First-principles data

HSE06 gives FrK3I4 [Cmmm] a calculated lowest direct band-gap energy E<sub>dir</sub> of 4.669 eV.
HSEsol gives monoclinic silver carbonate (pressurized to 12 GPa) a calculated lowest direct band-gap energy E<sub>dir</sub> of 2.676 eV.
GW (G₀W₀@HSE06) gives monoclinic Li<sub>3</sub>AsSe<sub>3</sub>S [Cm, No. 8] (at the lattice parameters of Li<sub>3</sub>SbSe<sub>3</sub>S) a calculated lowest direct band-gap energy E<sub>dir</sub> of 3.463 eV.
HSE06 predicts that SrPb5Te6 [C2/m] (+4.5% biaxial strain in the (010) plane, other dimensions held) has a calculated lowest direct band-gap energy E<sub>dir</sub> of 1.627 eV.